Simulation summary

According to LAK on r2SCAN geometries, an O atom (bonded to 3 In and 1 Zn; 3.42 Å from the defect) at an O vacancy (charge +2; the missing O was bonded to 2 In and 1 Ga; nearest metals In at 2.2 Å, In at 2.5 Å, Ga at 3.0 Å, Ga at 3.1 Å and In at 3.3 Å) in amorphous In-Ga-Zn-O (In:Ga:Zn = 3:1:2) (remark: such values missed their lab check; a learned potential made the glass; includes a lasting rearrangement of the glass; the sign means little, as η is near 1) has an oxygen-17 quadrupolar coupling C_Q of 1.61 MHz.